formula, space group, case, method, remark, result
ordered Hf0.5Zr0.5N(001) surface, Pmmn, 16.3 Å thin film, GGA-PBEsol, -, mean density of states in a window of roughly ±0.2 eV centred on E_F 0.322 states/eV per atom
RuBiAs, P21/c, "(001) surface, 9.0 Å film", rev-vdW-DF2, -, mean density of states in a window of roughly ±0.2 eV centred on E_F 0.656 states/eV per atom
intermetallic Ir3Rh, -, "(111)-oriented slab, ≈9 Å thick, Rh → Zr substitution at the outermost Rh sites", r2SCAN meta-GGA, doubtful, mean density of states in a window of roughly ±0.2 eV centred on E_F 0.836 states/eV per atom
Zr3Ti2Ag, P4/mmm, "(101) surface, 11.9 Å film", HSE06 hybrid DFT, -, mean density of states in a window of roughly ±0.2 eV centred on E_F 0.708 states/eV per atom
intermetallic Sc4Ag2ZnGa(11-20) surface, R-3m, 7.1 Å thin film, GGA-PBEsol, -, mean density of states in a window of roughly ±0.2 eV centred on E_F 1.042 states/eV per atom
V3SiC, Cmcm, "(110) surface, 11.5 Å film", DFT-LDA, -, mean density of states in a window of roughly ±0.2 eV centred on E_F 0.735 states/eV per atom
TiRhAs (titanium rhodium arsenide), P-62m, "(10-10) face, 5.6 Å thin film", r2SCAN meta-GGA, -, mean density of states in a window of roughly ±0.2 eV centred on E_F 1.059 states/eV per atom
intermetallic MgZnIn(11-20) surface, P-6m2, 13.9 Å thin film, GGA-PBEsol, -, mean density of states in a window of roughly ±0.2 eV centred on E_F 0.400 states/eV per atom
LaAgAl4Ge2, R-3m, "(10-10) surface, 3.7 Å film", r2SCAN meta-GGA, -, mean density of states in a window of roughly ±0.2 eV centred on E_F 0.603 states/eV per atom
La2Pd6P, R-3m, "(0001) surface, 22.6 Å film", rev-vdW-DF2, -, mean density of states in a window of roughly ±0.2 eV centred on E_F 0.521 states/eV per atom
ZrFe4Si2 (zirconium iron silicide), P4_2/mnm, "(100) face, 3.4 Å thin film", HSE06 hybrid DFT, -, mean density of states in a window of roughly ±0.2 eV centred on E_F 0.466 states/eV per atom; spin polarization near E_F -5.83 %; highest spin magnetic moment among all atomic sites 3.035 Bohr magnetons
intermetallic Au5Cu4(001) surface, I4/mmm, 3.6 Å thin film, HSE06 hybrid DFT, doubtful, mean density of states in a window of roughly ±0.2 eV centred on E_F 0.374 states/eV per atom